Simulation summary

According to r2SCAN+rVV10, HBr on GaN(10-10) where each outermost Ga holds one OH and each outermost N holds one H (coverage 1.01 per nm², intact) (remark: at best metastable, as a reacted form is lower in r2SCAN+rVV10) has a shortest H···Br hydrogen-bond distance (surface O-H donor) of 2.68 angstrom and a largest Br-H bond length change, adsorbed minus free molecule of 0.008 angstrom.
According to ωB97X-D3(BJ), the gas-phase abstraction In(CH3)3 + O → In(CH2)(CH3)2 + OH has a S(TS) − S(separated reactants) at 298 K and 1 bar on the triplet path of -112.3 J/(mol K) and a zero-point energy contribution to the activation enthalpy relative to the separated reactants on the triplet pathway of -15.2 kJ/mol.
At the DD-PBE0 on HSE06 geometries level, F on O's site next to F on O's site in HfO2 (Pca21) (charge +1, spin 1/2, on the O site with 3 Hf at a mean 2.10 Å and the O site with 3 Hf at a mean 2.10 Å, about C1 symmetry, nucleus: Hf with 5 O at 2.05 to 2.31 Å and 2 F at 2.17 to 2.31 Å, with the most spin) (remark: this charge is never the stable one; the electron may be partly the host's own) shows a net unpaired spin inside the atomic Voronoi polyhedron of 0.270 electrons.
According to r2SCAN, a Zn atom (bonded to 4 O; 3.25 Å from the defect) at an O vacancy holding one H (charge -1; as H on metal; the missing O was bonded to 1 In and 3 Zn; nearest metals Zn at 1.8 Å, Zn at 2.0 Å, Zn at 2.2 Å, In at 2.7 Å and Zn at 3.0 Å) in amorphous In-Zn oxide (In:Zn = 1:5) (remark: such values missed their lab check; a learned potential made the glass; it may ionize in a larger cell; metals trap two of the electrons, and in HSE06 such forms are almost never as stable as charge +1; includes a lasting rearrangement of the glass) has a ⁶⁷Zn C_Q of 15.4 MHz and an EFG asymmetry parameter η of 0.53.
At the PBE0-D3(BJ)//ωB97X-D3(BJ) level, the gas-phase ion-pair formation e⁻ + BMe3(NHMe2) → BMe2(NHMe2)⁺ + CH3⁻ + e⁻ (remark: not checked against measurements) shows a thermodynamic threshold (T = 0 K) of 8.31 eV.
According to r2SCAN+rVV10, HF-dosed-and-adsorbed Si(100)(2×1)-H (one H atop each dimer atom, 2.5 HF taken up per nm²) (1.18 nm² cell) (remark: a rebuilt layer, which a real surface needn't reach; from a provisional projection) has a mean ICOHP before the modification step for the back bonds to silicon that remain intact, at a lifted surface silicon atom bonded to 3 of the added fluorine atoms of -5.06 eV and a mean ICOHP of the surviving back bonds to silicon after modification, for a lifted surface silicon atom bonded to 3 of the added fluorine atoms of -6.22 eV.
According to r2SCAN ΔSCF on r2SCAN+rVV10 geometries, a surface As atom (bonded to 2 Ga and In, and to Si of the adsorbate; 0.5 Å below the adsorbate-free surface's top heavy atom) beside reacted SiCl4 (split into Cl3Si (on As) and Cl (on Ga)) on clean In0.5Ga0.5As(110) slab (coverage 0.69 per nm²) (remark: its lab check passed, but had no case like this; the alloy is an ordered stand-in; other products may be lower) has an As 3d5/2 binding energy shift relative to the substrate peak of 0.65 eV, an initial-state contribution to the As 3d5/2 core-level shift relative to the substrate peak of 0.39 eV and a ΔBE_final(As 3d5/2) vs. substrate peak of 0.26 eV.
According to PBEsol ΔSCF on r2SCAN+rVV10 geometries, a surface O atom (bonded to H and 3 La; donating an H bond to O; 0.1 Å below the adsorbate-free surface's top heavy atom) beside the adsorbed product of the step O-H* + O-Hf(C5H5)(NMe2)2* → (O)2Hf(C5H5)(NMe2)* + HNMe2 (earlier: HfCp(NMe2)3 binds at O-H and loses NMe2 as HNMe2) on hydroxyl-covered hexagonal La2O3(0001) bearing 10.0 OH groups per square nanometer (coverage 0.83 per nm²) (remark: its lab check passed, but had no case like this; one of several forms of this termination; the surface is metastable, as it has a lower form; the substrate's O line converged slowly; the product may have lower forms; a little less sure, as it converged slowly) has an O 1s binding energy shift relative to the substrate peak of 1.66 eV.
According to LDA + Kubo-Greenwood on PBEsol geometries, randomly placed Br atoms on Al sites in Al (Fm-3m) (2.9 per 100 lattice sites, atoms at rest, averaged over directions) (remark: many defects may have changed form on relaxing) has an electrical resistivity in the T → 0 limit of 10.2 μΩ-cm and a specific residual resistivity of the defects ρ0/c of 3.5 μΩ cm per % of sites.
At the r2SCAN level, an O atom (bonded to 3 In; to 4 In without the defect; 1.62 Å from the defect) at an O vacancy (charge +2; the missing O was bonded to 3 In; nearest metals In at 2.1 Å, In at 2.2 Å, In at 2.4 Å, In at 2.8 Å and In at 3.3 Å) in amorphous form of In2O3 (remark: not checked against measurements; a learned potential made the glass; without the cell's charged background, about 0.2 eV higher per unit of positive charge; with the core hole its sign may differ) shows an initial-state chemical shift of the O 1s binding energy from its mean in the defect-free film of 0.01 eV and a ΔEB(O 1s, initial state) with respect to the same site in the defect-free cell of 0.64 eV.
According to r2SCAN, I migration by the interstitial mechanism in TaN (P-6m2) (at rest I takes a site of N and pushes that atom out, at the highest saddle for diffusion within the (001) plane, I next to 4 N and 4 Ta, host N/Ta displaced off the lattice sites) has an I vibrational energy ħω (lowest of three modes, frozen host lattice) of 20 meV, an I LVM energy (middle of 3 modes, fixed host) of 34 meV and a highest of the three localised-mode energies of iodine (frozen host) of 40 meV.
At the B3LYP-D4/C-PCM level, the first intermediate of Si–Ge bond scission in SiH2(GeH3)-GeH3 (SiGe cluster model) by aqueous OH⁻ (4 further explicit waters, etchant at 1 mol/L, associative path; at this point: adduct) shows a Si-Ge bond distance (bond to the leaving group) of 2.674 angstrom, a Si–O distance to the incoming group of 1.820 angstrom and an angle between the newly bound group and the leaving group at the reaction center of 175 deg.